| crystal | symmetry | system | theory | remark | mean electron mass [electron masses] |
|---|---|---|---|---|---|
| In$_{2}$BiSe$_{4}$ | P4/nnc | - | MS2 | - | 0.32 |
| ordered Ta$_{0.75}$Nb$_{0.25}$NO | Cm | - | GGA-PBEsol | - | 1.20 |
| Pb$_{2}$ZrSnO$_{6}$ | Pmm2 | - | vdW-DF-cx | - | 0.37 |
| Sn2ZnS2Se | P3m1 | - | PW91 | - | 0.79 |
| β-P$_{4}$S$_{5}$ | - | [100]–[010] shear strain: +5.4% | PBEsol+D3(BJ) | doubtful | 0.84 |
| Li$_{6}$CdCl$_{8}$ | Fm$\bar{3}$m | - | rSCAN | - | 0.46 |
| ordered AlP$_{0.875}$As$_{0.125}$ | Cm | - | PBE+D3 | doubtful | 0.22 |
| MgInAlO$_{4}$ | R3m | - | PBE+D3(BJ) | - | 0.30 |
| MgZn4O5 | I-4m2 | - | WC | - | 0.19 |
| CdSnO3 | R32 | +3% biaxial strain in the (0001) plane, other dimensions held | r²SCAN | - | 0.17 |
| GeSi$_{2}$O$_{6}$ | C2 | - | GGA-PBE | - | 0.54 |
| M'-LuTaO4 | P2/c | +1.5% uniaxial strain along [010] | LAK | doubtful | 2.10 |
| CsRbAgAsCl$_{6}$ | F$\bar{4}$3m | - | r²SCAN | - | 0.35 |
| GeSi2N4 | P21/m | +1.5% biaxial strain in the (001) plane | GFN1-xTB (tight binding) | - | 1.23 |
| ordered InAl$_{0.5}$Ga$_{0.5}$O$_{3}$ | R3 | [1$\bar{1}$00]–[0001] shear strain: +1.5% | GGA-PBEsol | - | 0.23 |
| BaGa$_{2}$As$_{2}$ | P2$_{1}$/c | -4.5% biaxial strain in (010), no Poisson relaxation | GGA-PBEsol | doubtful | 0.34 |